## NiHf₂ in I4/mcm, tetragonal, (110) surface plane, ISPIN = 1
DFT-r2SCAN results
surface energy γ: 2.21 J/m^2

## Sn₁₀In₁₂Mg₂PTe₂₃ in Imm2, orthorhombic, (001) surface plane
r²SCAN+rVV10 results
surface energy γ: 0.46 J/m^2

## Ga₄BN₅ in P-4m2, tetragonal, (113) surface plane
DFT-r2SCAN results
surface energy γ: 2.22 J/m^2

## ReScCu₄Cs₂Te₄Se₄ in C2, monoclinic, (100) surface plane
DFT-r2SCAN results
surface energy γ: 0.24 J/m^2

## AlTe in P2/m, monoclinic, (001) surface plane
r²SCAN+rVV10 results
surface energy γ: 0.11 J/m^2

## SnGe8 in P-3, (01-11) surface
r²SCAN+rVV10 results
surface energy γ: 1.22 J/m^2

## BeCd₂MgS₄ in I-4, tetragonal, (110) surface plane
r²SCAN+rVV10 results
surface energy γ: 0.68 J/m^2

## Sn₂Zn₅Cu₄Na in P4/mbm, tetragonal, (212) surface plane
DFT-r2SCAN results
surface energy γ: 0.81 J/m^2

## Mo₆KN₉ in P-62m, hexagonal, (0001) surface plane
DFT-r2SCAN results
surface energy γ: 0.41 J/m^2

## MgPt2Si in P63/mmc, (10-13) surface
DFT-r2SCAN results
surface energy γ: 1.41 J/m^2

## V₂CdCu₅O₁₂ in Pn-3, cubic, (100) surface plane
DFT-r2SCAN results
surface energy γ: 0.87 J/m^2

## MoZr₁₅O₆N₁₈ in R3, rhombohedral, (11-20) surface plane
DFT-r2SCAN results
surface energy γ: 1.59 J/m^2

## SnO₂ in Pbcn, orthorhombic, (100) surface plane
DFT-r2SCAN results
surface energy γ: 1.58 J/m^2

## AcAsS in Pnma, orthorhombic, (101) surface plane
DFT-r2SCAN results
surface energy γ: 0.59 J/m^2

## AlMnPt₂ in I4/mmm, tetragonal, (213) surface plane
DFT-r2SCAN results
surface energy γ: 1.70 J/m^2

## Hf₅Si₄ in P4₁2₁2, tetragonal, (001) surface plane
DFT-r2SCAN results
surface energy γ: 2.18 J/m^2

## sulvanite-type TaCu₃S₄, (100) surface plane
DFT-r2SCAN results
remark: may be polar
surface energy γ: 0.71 J/m^2

## Ir₃RuO₈ in Immm, orthorhombic, (211) surface plane
DFT-r2SCAN results
surface energy γ: 1.90 J/m^2

## Ru₄SrCsAs₄ in Cmmm, orthorhombic, (010) surface plane, alternate slab termination
DFT-r2SCAN results
surface energy γ: 0.60 J/m^2

## Ni₃Sr₃GeP₂ in Cmc2₁, orthorhombic, (100) surface plane, ISPIN = 1
DFT-r2SCAN results
surface energy γ: 0.72 J/m^2

## Mo₂VSi₆ in Immm, orthorhombic, (201) surface plane
DFT-r2SCAN results
surface energy γ: 2.38 J/m^2

## Sm4Be2Al2O11 in C2, (20-1) surface
DFT-r2SCAN results
surface energy γ: 1.21 J/m^2

## α-VAgO₃ in C2/c, monoclinic, (021) surface plane
DFT-r2SCAN results
surface energy γ: 0.45 J/m^2

## PaOI₃ in C2/m, monoclinic, (20-3) surface plane
r²SCAN+rVV10 results
surface energy γ: 0.12 J/m^2